DFT-r2SCAN predicts that ordered InAs0.5P0.5 [I-42d, no. 122] (temperature: 300) has a lattice thermal conductivity along the most conductive direction at 300 K (BTE, r2SCAN) of 39.38 W/(m·K), a directionally averaged lattice thermal conductivity κ_l at 300 K for a monoisotopic composition (Peierls–Boltzmann equation, r2SCAN) of 39.16 W/(m·K), a Γ_4ph/Γ_total of heat-carrying phonons (r2SCAN, 300 K) of 31 %, a MFP below which phonons contribute 50% of κ_lat at 300 K (r²SCAN, BTE) of 1058.6 nm, an aa component of the lattice thermal conductivity tensor at 300 K (BTE with r2SCAN force constants) of 39.38 W/(m·K) and a lattice thermal conductivity along the b axis at 300 K (BTE, r2SCAN) of 39.38 W/(m·K).
HSE06 with spin-orbit coupling where it matters, averaged at 300 K, over all directions predicts that LiSi2C2 [R-3m, no. 166] has an avg. m_h* at the HSE06 level of 0.41 m0.
DFT-HSE06 predicts that CdBe5Se6 [P2_1, no. 4] has a net magnetization of 0.00 μB per atom.
AMSET without the carriers' screening of phonons (r2SCAN's bands fitted to HSE06's, with spin-orbit coupling) predicts that ZnAl2GeSb4 [I-42m, no. 121] (temperature: 600, bands: hse06, carriers: electrons, doping: 19) has a Fröhlich scattering fraction for electrons in the impurity-free crystal at 600 K of 82 %, an electron POP scattering rate at 600 K (undoped crystal) of 8.7 per ps and an n-type Seebeck coefficient S (10¹⁹ cm⁻³, 600 K, AMSET) of -263 μV K⁻¹.